Computed values

* dissociation of [Bi(C$_{4}$H$_{5}$O$_{6}$)(H$_{2}$O)$_{7}$]²⁺ into [Bi(C$_{4}$H$_{4}$O$_{6}$)(H$_{2}$O)$_{5}$]⁺, H⁺ and 2 H$_{2}$O in water, ligand, in any protonation state: L-tartrate: ωB97M-V/SMD//B3LYP-D4 with 12 explicit outer waters (remark: this method missed its lab check; the method's mean absolute error on like measurements is 1.6 log units) −log₁₀ K$_{a}$ (T = 25 °C) -1.0, standard reaction free energy ΔG° at 25 °C -5.9 kJ/mol
* bare Si(111), with adatoms and rest atoms (2×2), S atom (bonded to H and C, and to Si of the surface) of intact adsorbed EtSH, coverage 0.65 per nm²: r²SCAN ΔSCF on r²SCAN+rVV10 geometries (remark: not checked against measurements; the real surface's full reconstruction is left out; at best metastable, as a reacted form is lower) initial-state part of the S 2p3/2 shift (relative to S bonded to H and C in gaseous EtSH) 2.82 eV
* isolated V atom on substrate-free 1T-PtS$_{2}$ single layer with a cross-layer S vacancy pair on nearest-neighbour top and bottom sites: rev-vdW-DF2 on r²SCAN+rVV10 geometries (remark: the same calculation in r2SCAN+rVV10 missed its lab check; the empty opening is metastable; a lower state that displaces an atom of the sheet isn't counted) −ΔE$_{ads}$ at the most stable site, relative to the free atom 4.98 eV
* aluminum nitride, Zr-B pair (Zr$_{Al}$–B$_{Al}$), charge -1, spin 1, about Cs symmetry, nucleus: Zr with 5 N at 2.13 to 2.60 Å, part of the defect and with the most spin: HSE (remark: sensitive to the k-mesh) Voronoi spin population of the atom 0.973 electrons, net s-electron spin within the atom's projector augmented-wave sphere 0.070 electrons, N$_{p}$↑ − N$_{p}$↓ in the atom's PAW sphere 0.009 electrons, integrated d spin density inside the atomic PAW sphere 0.580 electrons, f component of the site's PAW-sphere spin magnetisation 0.002 electrons
* α-cristobalite SiO2(101) with 4.9 single silanols per nm², O atom (in C5H14OSbSiTe; bonded to C and Sb; accepting an H bond from O) of the adsorbed product of the step O-Sb(OEt)2* + Te(SiMe3)2 → O-Sb(OEt)(Te(SiMe3))* + SiMe3(OEt) (earlier: Sb(OEt)3 binds at O-H and loses OEt as EtOH), coverage 0.61 per nm²: r²SCAN ΔSCF on r²SCAN+rVV10 geometries (remark: its lab check passed, but had no case like this; the product may have lower forms) O 1s initial-state shift vs. the substrate line 0.07 eV
* the reaction Al(CH3)Cl* → AlCl* + CH3* on Al-terminated Al3Ta(110) precovered with 9.3 C per nm², 1.4 nm² cell: RPBE//rev-vdW-DF2 (remark: the layer has a lower arrangement that the search missed; the surface itself rearranges; the search may have missed a lower arrangement of the layer; may include a further rebuilding of the surface; the clean surface was searched harder than the layer; only an estimate, as no saddle converged) transition-state destabilisation relative to the clean surface, both energies referenced to the gas (positive = less stable) -1.29 eV
* hydroxylated monoclinic ZrO$_{2}$(001), with 7.5 bridging OH per nm², after replacing 3.7 OH per nm² by Cl, reaction OH(surface) + HCl(g) → Cl(surface) + H2O(g), 1.07 nm² cell: HSE06//r²SCAN+rVV10 (remark: not checked against measurements) mean energy change of the reaction on going from zero to this coverage -0.04 eV, average reaction energy from 1.9 per nm² to this coverage -0.08 eV
* SiH$_{2}$Cl$_{2}$ on the bare surface of amorphous Al$_{2}$O$_{3}$, coverage 0.90 per nm², intact: r²SCAN+rVV10 (remark: one small patch, and a learned potential made the glass; at best metastable, as a reacted form is lower in r2SCAN+rVV10) total Bader charge summed over the adsorbate atoms, net of nuclear charge 0.00 e, shift in the local vacuum level above the surface upon adsorption -0.44 eV